First-principles data

AuLaS<sub>2</sub> (Pnnm) by HSE06 → theoretical band gap 2.4 eV
ordered PdGe<sub>0.2</sub>Si<sub>0.8</sub> (P4/mmm) by HSE06 → theoretical band gap 0.0 eV
Fr2MoAgCl6 (Fm-3m), on the lattice of Fr2MoAgBr6 by PBEsol+SOC → theoretical band gap 0.3 eV
AlGa<sub>2</sub>N<sub>2</sub>P (P3m1) by mTASK → theoretical band gap 0.0 eV
F<sub>2</sub>O<sub>6</sub>P<sub>2</sub>Zr (P-3m1), biaxially strained by +3% in the (0001) plane, cell otherwise fixed by B3LYP → theoretical band gap 5.9 eV
WC-type molybdenum monocarbide, (0001) in-plane biaxial strain of +2% by HSE06 → theoretical band gap 0.0 eV [experiment: unstrained MoC (phase not stated): band gap 0 eV (a metal, no gap)]
ordered Sn<sub>0.25</sub>Si<sub>0.75</sub> (P-3m1), uniaxial strain ε = +3% along [0001] by WC → theoretical band gap 0.0 eV
AtH<sub>2</sub>Na<sub>3</sub> (I4/mmm) by HISS → theoretical band gap 4.6 eV
BaGa<sub>2</sub>Ni (R-3m) by PBEsol+DMFT → theoretical band gap 0.0 eV
Al<sub>4</sub>As<sub>3</sub>BSb<sub>2</sub> (R3m) by r2SCAN+rVV10 → theoretical band gap 0.0 eV
K4Cu4SeS3 (Imm2) by vdW-DF-cx → theoretical band gap 0.6 eV
Mg2In2O5 (R3m), +1.5% uniaxial strain along [0001] by r2SCAN → theoretical band gap 2.0 eV
Ta2MoIr (Fm-3m), on the lattice of Ta2NbIr by r2SCAN+SOC → theoretical band gap 0.0 eV
AlRuY (P-6m2) by HSE12s+SOC → theoretical band gap 0.0 eV
Br<sub>3</sub>H<sub>2</sub>IIn<sub>2</sub> (P3m1), fixed Sc<sub>2</sub>H<sub>2</sub>IBr<sub>3</sub> cell by HISS → theoretical band gap 0.0 eV
VTa2Nb2 (P-1) by LDA → theoretical band gap 0.0 eV